With r²SCAN+U+rVV10, we obtain for monoclinic nickel niobate (NiNb₂O₆) [C2/c, no. 15] a formation energy per atom of -2.45 eV/atom.
With BEEF-vdW, on RPBE's structures, we obtain for the (20-1) surface of Cu2ZrTe3 [C2/m] (remark: relaxed again to a volume 9% larger than its try's) a ΔE_ads of H* (DFT, BEEF-vdW) of 1.00 eV.
With r²SCAN+rVV10, we obtain for ScFeSi [Pnma] (no spin) a cell volume per atom of 14.4 Å^3/atom.
With r²SCANh, we obtain for NdAsTe [Pnma] (remark: 4f levels left out) a calculated band-gap energy of 0.55 eV.
With HSE06, as a correction to r²SCAN+rVV10, we obtain for a (001)-oriented surface of tetragonal CuAl₅Te₈ [P4̄2m, no. 111] an ionization energy I from DFT-HSE06 of 5.34 eV and an EA (HSE06, most stable surface) of 3.82 eV.
Calculations on a (111)-oriented surface of cubic Hf₄N [Pm3̄m, no. 221] (slab: large) with RPBE yield a DFT (RPBE) adsorption energy for H* of -1.112 eV.
With r²SCAN0, we obtain for trigonal Sr₂₄CeHf₅O₃₆ [P3̄, no. 147] a cell volume per atom of 15.7 Å^3/atom.
With r²SCAN+rVV10, averaged at 300 K, we obtain for calcite-type GaBO3 [R-3c] an average hole effective mass of 2.38 mₑ.
With r²SCAN, we obtain for W₆Fe₇ mu phase a magnetic moment of 0.00 Bohr magnetons per atom.
Calculations on monoclinic Co₅O₈ [C2/m, no. 12] with r²SCAN (remark: the magnetic order is undecided) yield a largest atomic magnetic moment of 2.63 μB, a magnetization of 0.00 T, a magnitude of the spin polarisation of the Fermi-level density of states of 0.00 % and a FM stabilisation energy against the most favourable competing order of -9 meV per magnetic atom.
Calculations on a (111)-oriented surface of cubic Dy₃Se₄ [I4̄3d, no. 220] with r²SCAN+rVV10 (remark: perhaps lowered by a distortion) yield a surface energy σ of 0.76 J/m2.
With GGA-PBEsol, we obtain for orthorhombic NaTa₃N₅ [Cmcm, no. 63] a B0 of 223 GPa.
With r²SCAN, we obtain for cubic La₃Ag₃As₄ [I4̄3d, no. 220] a calculated band-gap energy of 1.03 eV.
Calculations on orthorhombic ZnIn₂As₂Se [Imm2, no. 44] with r²SCAN yield an elastic shear modulus of 28 GPa and a tensile modulus of 73 GPa.
Calculations on rhombohedral Tl₂SrO₂ [R3̄m, no. 166] with r²SCAN+rVV10 yield a cell volume per atom of 20.5 Å^3/atom.
Calculations on a (110)-oriented surface of cubic Zr₃InN [Pm3̄m, no. 221] with r²SCAN yield a surface energy σ of 1.74 J/m2.
With r²SCAN+D4, we obtain for a (100)-oriented surface of monoclinic GeNbTe₆ [C2/m, no. 12] a surface energy σ of 0.15 J/m2.
Calculations on beta-strontium cyanamide with HSE yield a calculated direct band gap of 5.36 eV and a calculated band gap including spin-orbit coupling of 4.37 eV.
Calculations on a (112)-oriented surface of tetragonal BiIn₃Te₂ [I4/mmm, no. 139] with r²SCAN yield a work function of 4.34 eV.
Calculations on cubic K₄GeSe₄ [P4̄3n, no. 218] with r²SCAN+rVV10 yield a magnetic moment of 0.00 Bohr magnetons per atom.
Calculations on orthorhombic Co₅Ni₇ [Cmmm, no. 65] with r²SCAN yield a formation energy per atom of 0.00 eV/atom.
Calculations on triclinic Pd₁₅VSe₃₂ [P1̄, no. 2] with r²SCAN yield an elastic shear modulus of 31 GPa and a tensile modulus of 77 GPa.
Calculations on tetragonal niobyl phosphate with r²SCAN yield a clamped-ion permittivity ε∞ computed with the r2SCAN functional of 3.81.
With r²SCAN, we obtain for tetragonal ErZnAsSe [P4/nmm, no. 129] a cell volume per atom of 23.8 Å^3/atom.